With HSE06, we obtain for orthorhombic Y5Rh2Pt [Fmmm] an electronic DOS in a window of about ±0.4 eV centered on the Fermi energy of 0.643 states/eV per atom.